Compound  Symmetry  System  Theory  Energy relative to the unstrained cell [meV/atom]  Mean in-plane stress, positive in tension [GPa]
wurtzite GaSb  -  biaxially strained by +2% in the (10$\bar{1}$0) plane  PBEsol+D3(BJ)  7.568  2.206
marcasite-type As$_{2}$Ru  #58  biaxially strained by +2.4% in the (001) plane  MS2  24.29  9.371